1. cyclo[CH(SiH)CHCHCHCH] adsorbed on silicon-terminated C54-TiSi2(111): optB88-vdW//rev-vdW-DF2 (remark: the same calculation in rev-vdW-DF2 missed its lab check) formation energy w.r.t. SiH4(g) + CH4(g) + H2(g) 5.27 eV
2. Mo(321) with adsorbed CH2CHCH2: optB88-vdW//rev-vdW-DF2 (remark: the same calculation in rev-vdW-DF2 missed its lab check) formation energy relative to CH4(g) and H2(g) 1.06 eV
3. interstitial H2O (molecular or as 2 OH) in a-In-Ga-Zn-O with In:Ga:Zn = 2:1:3, at a site beside a void where it rests at charge 0 as two hydroxyls, with O bonded to Zn at 2.08 Å, In at 2.20 Å, In at 2.30 Å, and O bonded to Zn at 2.00 Å, Zn at 2.01 Å, Zn at 2.31 Å, Fermi level at the conduction band minimum, against water vapour: DD-PBE0 (remark: a learned potential made the glass; not checked against measurements, and a related check on crystals missed; without dispersion; one site in one model; includes a lasting rearrangement of the glass) energy required to form the defect in charge state 0 -0.92 eV
4. Ti(CH3CH(CH3)O)2 adsorbed on Al-terminated Al3Ti(110): rev-vdW-DF2 (remark: this method missed its lab check) ΔE_form (ref. Ti(s), CH4(g), H2O(g), H2(g)) 0.53 eV